Simulation summary

YAg2Si2 (space group No. 139), Ti_{Y}, 1 in 5
functional: r²SCAN
density of states within about 0.4 eV of the Fermi level: 0.263 states/eV per atom
spin polarisation near the Fermi level: 15.29 %
largest spin moment on one atom: 1.149 μB